SiP₂O₇ in P6₃/m, No. 176 was studied in HSE, where its calculated smallest direct gap equals 8.29 eV.
Within r²SCAN, NaO₂ in Pnnm, No. 58 is found to have a shear modulus μ of 12 GPa and a Young's modulus of 33 GPa.
Within r²SCAN, the (100) face of HfGe₇O₁₆ in P2, No. 3 is found to have a surface energy of 1.14 J/m².
Within r²SCAN, WGe in P213 is found to have a mass density of 13.87 g/cm^3, an energy relative to the most stable decomposition products of 166 meV atom⁻¹, a cohesion energy of 5.76 eV atom⁻¹ and a N(EF) of 0.56 per eV per atom.
Within HSE, SiB₁₂C₂ in Cm, No. 8 is found to have a calculated smallest direct gap of 3.43 eV.
Within HSE, BeRh2O4 in Pnma is found to have a magnetization M of 0.00 μB per atom.
Within r²SCAN, O at infinite dilution in SrSiC₃ in P6/mmm, No. 191 is found to have a C-site substitutional solution enthalpy of O of 1.93 eV, a solution energy of O on the C site at saturation of 7.37 eV and a change in supercell volume on replacing one carbon atom with oxygen of 4.5 Å^3.
Within r²SCAN, Sr₇CdO₈ in Fm3̄m, No. 225 is found to have a magnetization M of 0.00 μB per atom.